First-principles data

At the r²SCAN0 level, RbLiCl2 in Cmcm, orthorhombic shows a heat of formation of -2.19 eV per atom. According to DFT (r2SCAN), Ca6Ni2Sn in Immm, orthorhombic has a V/N of 28.0 Å³ per atom.